With harmonic transition-state theory on r2SCAN+rVV10//rev-vdW-DF2, we obtain for the reaction Rh(CH2CHCHCH2)(Cp)* → Rh(Cp)* + CH2CHCHCH2* on Rh(111) (remark: the same calculation in rev-vdW-DF2 missed its lab check on barriers; DFT didn't follow the whole path; the slab's lower magnetic state isn't used) a base-10 logarithm of the forward reaction rate constant in s⁻¹ at 200 °C of 5.4, a base-10 logarithm of the forward reaction rate constant in s⁻¹ at 300 °C of 6.7, a base-10 logarithm of the forward reaction rate constant in s⁻¹ at 400 °C of 7.7, a log10 of the reverse reaction rate per site in s⁻¹ at unit coverages and 300 °C of 1.3 and a log10 of the reactive sticking coefficient at 300 °C of 0.0.

With harmonic transition-state theory on RPBE//rev-vdW-DF2, we obtain for the reaction Ru(dmbd)(CO)3* → Ru(dmbd)(CO)2* + CO* on Ru(10-15) (dmbd: 2,3-dimethylbutadiene) (remark: it probably has a faster way to split) a base-10 logarithm of the forward reaction rate constant in s⁻¹ at 200 °C of 7.2, a base-10 logarithm of the forward reaction rate constant in s⁻¹ at 300 °C of 8.3, a base-10 logarithm of the forward reaction rate constant in s⁻¹ at 400 °C of 9.0 and a log10 of the reactive sticking coefficient at 300 °C of -0.6.

With harmonic transition-state theory on r2SCAN+rVV10//rev-vdW-DF2, we obtain for the reaction MoO2Br2* → MoOBr2* + O* on Mo(111) (remark: the same calculation in rev-vdW-DF2 missed its lab check on barriers; it probably has a faster way to split) a base-10 logarithm of the forward reaction rate constant in s⁻¹ at 200 °C of 4.0, a base-10 logarithm of the forward reaction rate constant in s⁻¹ at 300 °C of 5.6, a base-10 logarithm of the forward reaction rate constant in s⁻¹ at 400 °C of 6.7, a log10 of the reverse reaction rate per site in s⁻¹ at unit coverages and 300 °C of 5.7 and a log10 of the reactive sticking coefficient at 300 °C of 0.0.

Calculations on BH* → B* + H* on Cu(111) with harmonic transition-state theory on optB88-vdW//rev-vdW-DF2 (remark: the same calculation in rev-vdW-DF2 missed its lab check on barriers) yield a base-10 logarithm of the forward reaction rate constant in s⁻¹ at 200 °C of -1.5, a base-10 logarithm of the forward reaction rate constant in s⁻¹ at 300 °C of 1.0, a base-10 logarithm of the forward reaction rate constant in s⁻¹ at 400 °C of 2.8 and a log10 of the reverse reaction rate per site in s⁻¹ at unit coverages and 300 °C of 10.1.

With harmonic transition-state theory on r2SCAN+rVV10//rev-vdW-DF2, we obtain for splitting of CH₃C(C)CH* into CH₃CC* and CH* on Al-terminated γ-TiAl(110) (remark: the same calculation in rev-vdW-DF2 missed its lab check on barriers; the slab's lower magnetic state isn't used) a base-10 logarithm of the forward reaction rate constant in s⁻¹ at 200 °C of 8.0, a base-10 logarithm of the forward reaction rate constant in s⁻¹ at 300 °C of 8.8, a base-10 logarithm of the forward reaction rate constant in s⁻¹ at 400 °C of 9.3 and a log10 of the reverse reaction rate per site in s⁻¹ at unit coverages and 300 °C of 3.8.

Calculations on the reaction acac* → CH3C(CH)O* + CH3CO* on Ir(211) (acac: acetylacetonate) with harmonic transition-state theory on optB88-vdW//rev-vdW-DF2 (remark: the same calculation in rev-vdW-DF2 missed its lab check on barriers) yield a base-10 logarithm of the forward reaction rate constant in s⁻¹ at 200 °C of 6.7, a base-10 logarithm of the forward reaction rate constant in s⁻¹ at 300 °C of 7.8, a base-10 logarithm of the forward reaction rate constant in s⁻¹ at 400 °C of 8.6 and a log10 of the reverse reaction rate per site in s⁻¹ at unit coverages and 300 °C of 1.5.

Calculations on the dissociation of adsorbed AlBr into adsorbed Al and Br on the Al-terminated Al₃Ti(110) surface with harmonic transition-state theory on RPBE//rev-vdW-DF2 yield a base-10 logarithm of the forward reaction rate constant in s⁻¹ at 200 °C of 5.5, a base-10 logarithm of the forward reaction rate constant in s⁻¹ at 300 °C of 6.7, a base-10 logarithm of the forward reaction rate constant in s⁻¹ at 400 °C of 7.6, a log10 of the reverse reaction rate per site in s⁻¹ at unit coverages and 300 °C of 9.0 and a log10 of the reactive sticking coefficient at 300 °C of 0.0.

With harmonic transition-state theory on RPBE//rev-vdW-DF2, we obtain for the SiO(a) → O(a) + Si(a) dissociation step on the Al/Co-terminated CoAl(110) facet a base-10 logarithm of the forward reaction rate constant in s⁻¹ at 200 °C of 8.4, a base-10 logarithm of the forward reaction rate constant in s⁻¹ at 300 °C of 9.1, a base-10 logarithm of the forward reaction rate constant in s⁻¹ at 400 °C of 9.7, a log10 of the reverse reaction rate per site in s⁻¹ at unit coverages and 300 °C of 9.2 and a log10 of the reactive sticking coefficient at 300 °C of 0.0.

With harmonic transition-state theory on RPBE//rev-vdW-DF2, we obtain for the reaction SiBrCl2* → SiBrCl* + Cl* on Si-terminated C54-TiSi2(111) a base-10 logarithm of the forward reaction rate constant in s⁻¹ at 200 °C of 11.2, a base-10 logarithm of the forward reaction rate constant in s⁻¹ at 300 °C of 11.4, a base-10 logarithm of the forward reaction rate constant in s⁻¹ at 400 °C of 11.6 and a log10 of the reverse reaction rate per site in s⁻¹ at unit coverages and 300 °C of 11.9.

Calculations on the reaction CH3CHCH2* → CH3CHCH* + H* on Si-terminated tetragonal MoSi2(112) with harmonic transition-state theory on r2SCAN+rVV10//rev-vdW-DF2 (remark: the same calculation in rev-vdW-DF2 missed its lab check on barriers; the surface itself rearranges) yield a base-10 logarithm of the forward reaction rate constant in s⁻¹ at 200 °C of 0.8, a base-10 logarithm of the forward reaction rate constant in s⁻¹ at 300 °C of 2.9, a base-10 logarithm of the forward reaction rate constant in s⁻¹ at 400 °C of 4.4, a log10 of the reverse reaction rate per site in s⁻¹ at unit coverages and 300 °C of 1.3 and a log10 of the reactive sticking coefficient at 300 °C of -2.8.